formula  space group  case  measured  theory  calculated Eg [eV]
GaCr2C MAX phase  P63/mmc, no. 194  nonmagnetic calculation  GaCr2C (Cr2AlC type, P63/mmc): band gap = 0 eV (a metal, no gap)  r2SCAN  0.00